DFT results

According to r2SCAN on r2SCAN+rVV10 geometries, an O atom (bonded to C and Hf, and to Ru of the surface; one of 2 alike) of intact adsorbed Hf(OMe)4 on Ru(0001)-(2×2) with 0.25 ML of O in hcp sites (adsorption density 0.99 nm⁻²) has a Bader charge of O (ground state) of -1.17 e, a Bader charge of O (with the core hole, counting its charge) of -0.73 e and an adsorbate's gain of Bader electrons with the core hole (which overstates the charge transfer) of 0.45. According to HSE06, the (P_Si + H_i) complex in low quartz (silicon dioxide) (charge +1, spin 1/2, about C1 symmetry, nucleus: O with 2 Si at 1.62 Å, 3.22 Å from the atom with the most spin) (remark: this charge is never the stable one) has an isotropic ¹⁷O hyperfine coupling a of -8.12 MHz, an axial ¹⁷O hyperfine coupling b (A∥ = a + 2b) of -1.84 MHz, a quadrupole coupling eQVzz/h of ¹⁷O of -5.27 MHz, a field-gradient asymmetry η of 0.31, a net spin on the atom (in its Voronoi cell) of 0.017 electrons and a net s spin on the atom (in its PAW sphere) of 0.001 electrons. According to transition-state theory on ωB97M-V//r2SCAN+rVV10, tetrakis(tert-butoxo)hafnium adsorbed on a full inhibitor layer of acetylacetone (enol) (bound by Hacac + OH* → C5H7O2* + H2O; 3.3 per nm²), less one molecule per cell, on amorphous HfO2 film surface with an areal OH density of 6.7/nm² (1.19 nm² supercell, gas pressure 10 Pa) (remark: not checked against measurements; crowded by its periodic images; one patch of a glass that a learned potential made; with estimated vibrations) has a log10 of the equilibrium fractional coverage by the intact molecule, ignoring reactions (250 °C) of -7.7. According to CCSD(T)//ωB97X-D3(BJ), gaseous Fe(O2CH) (name: (formato)iron) (remark: not checked against measurements) has an anion vertical detachment energy of 1.45 eV. According to HSE06 on r2SCAN geometries, a Zn atom (bonded to 4 O; 2.82 Å from the defect) at an O vacancy (charge +2; the missing O was bonded to 1 In, 1 Ga and 1 Zn; nearest metals In at 2.6 Å, Zn at 2.7 Å, Zn at 2.8 Å, Ga at 2.9 Å and In at 3.1 Å) in a-InGaZnO4 (cooling rate 270 K/ps) (remark: such values missed their lab check; a learned potential made the glass; includes a lasting rearrangement of the glass) has a quadrupole coupling C_Q of ⁶⁷Zn of 28.1 MHz. At the PBEsol ΔSCF on r2SCAN+rVV10 geometries level, a Hf atom (in Cl2Hf; bonded to 2 Cl, and to 3 Si of the surface) of reacted HfCl4 (split into Cl2Hf (on Si) and 2 × Cl (on Si)) on clean Si(100)-p(2×2) with buckled dimers (adsorption density 0.85 nm⁻²) (remark: its lab check passed, but had no case like this; its calibration, in a metal, may not carry over; other products may be lower; less sure, as electrons probably drifted into a level that the hole pulls down; less sure for a transition metal in a compound) shows a core-level Hf 4f7/2 binding energy (from the vacuum level of the adsorbate-free surface, calibrated to one measured line) of 20.71 eV. According to transition-state theory on rev-vdW-DF2//r2SCAN+rVV10, MoOF4 adsorbed on a full inhibitor layer of (dimethylamino)trimethylsilane (bound by SiMe3(NMe2) → SiC5H14N* + ½ H2; 2.0 per nm²) on clean molybdenum (110) surface (supercell area of 1.54 nm²) (remark: not checked against measurements; the inhibitors move aside, over an unknown barrier; with estimated vibrations) has a Arrhenius activation energy of molecular desorption (400 °C) of 2.84 eV, a log10 of the rate constant of molecular desorption in s⁻¹ (250 °C) of -10.2, a log10 of the rate constant of molecular desorption in s⁻¹ (400 °C) of -4.1 and a log10 of the rate constant of molecular desorption in s⁻¹ (550 °C) of -0.2. According to detailed balance with unit sticking on optB88-vdW//rev-vdW-DF2, CH3C(CH3)NC(CH3)O adsorbed on Cu(111) (remark: the same calculation in rev-vdW-DF2 missed its lab check on binding energies) has a log10 of the desorption rate constant in s⁻¹ (200 °C) of 10.7, a log10 of the desorption rate constant in s⁻¹ (300 °C) of 12.3 and a log10 of the desorption rate constant in s⁻¹ (400 °C) of 13.3.